* Pb3ZrTiRuO9 in #38: HSE06 (remark: doubtful: it includes the strain energy of another functional's geometry) ΔH_f -1.93 eV/atom
* CdSnO3 in #155: SevenNet-l3i5 (machine-learned potential) ΔH_f -1.39 eV/atom
* CoCr2SnO6 in #146: PBEsol ΔH_f -1.62 eV/atom
* MoPt3Si5 in #156: mBEEF ΔH_f -0.34 eV/atom
* SrCuTeO6 in P-31m: r2SCAN ΔH_f -1.18 eV/atom
* Y4SeTe5 in #12: MACE-MPA-0 (machine-learned potential) ΔH_f -1.47 eV/atom
* Sc3HfN4 in #65: MACE-MPA-0 (machine-learned potential) ΔH_f -2.01 eV/atom
* Ni8AuInSn2 in #156: MACE-MPA-0 (machine-learned potential) ΔH_f -0.04 eV/atom
* Ti3Au in #123: RPA@r²SCAN ΔH_f -0.23 eV/atom
* La12Sn3Al in #123: HSE06 ΔH_f -0.46 eV/atom
* TlAuSe in #63: MS2 (remark: doubtful: it includes the strain energy of another functional's geometry) ΔH_f -0.10 eV/atom
* Ti3Rh2In3 in #189: SevenNet-0 (machine-learned potential) ΔH_f -0.50 eV/atom
* Sc4Ag2AuAl in #166: HSE06 ΔH_f -0.51 eV/atom
* In2SbAs in #187: PBEsol ΔH_f 0.01 eV/atom
* Al2RuCu2 in I4/mmm: MS-PBEl (remark: doubtful: it includes the strain energy of another functional's geometry) ΔH_f -0.50 eV/atom
* Hf2CoIn in #123, FM state: PBEsol ΔH_f -0.27 eV/atom
* TiNbRh6Tl4 in #65: vdW-DF3-opt2 (remark: doubtful: it includes the strain energy of another functional's geometry) ΔH_f -0.15 eV/atom
* CuSbF6 in #225: r2SCAN ΔH_f -2.22 eV/atom
* Hf2ZrO in #9: optB86b-vdW (remark: doubtful: it includes the strain energy of another functional's geometry) ΔH_f -1.50 eV/atom
* CaRhPtSi2 in #119: SevenNet-l3i5 (machine-learned potential) ΔH_f -0.93 eV/atom
* InSb3Al4N8 in #160: LDA (remark: doubtful: it includes the strain energy of another functional's geometry) ΔH_f -0.65 eV/atom
* Mg4Ni3In in #123: PET-OMat-S (machine-learned potential) ΔH_f -0.11 eV/atom
* Mo3Si5Ge in #5: PBEsol ΔH_f -0.50 eV/atom
* chalcopyrite CuGaTe2 in I-42d: PBEsol ΔH_f -0.22 eV/atom; vs experimental value: formation enthalpy -168.2 kJ/mol
* LuWN3 in #12: r2SCAN ΔH_f -1.16 eV/atom
* RbNa3Ga4H4 in #6: LDA (remark: doubtful: it includes the strain energy of another functional's geometry) ΔH_f -0.18 eV/atom
* Ag4SeF2 in #139: r²SCAN+D3(BJ) (remark: doubtful: it includes the strain energy of another functional's geometry) ΔH_f -0.56 eV/atom
* Sr5Se4Te in #87: PET-OMat-S (machine-learned potential) ΔH_f -1.99 eV/atom
* In7PAs4Sb2 in #160: HSE06 ΔH_f -0.29 eV/atom
* CdSn3TeSe3 in #38: MS-PBEl (remark: doubtful: it includes the strain energy of another functional's geometry) ΔH_f -0.32 eV/atom
* TiTaNbCo in #216: HSE06 (remark: doubtful: a missing or small moment may come from starting with too little spin, or none) ΔH_f 0.11 eV/atom
* ZrFeGa5 in #123: PBEsol ΔH_f -0.44 eV/atom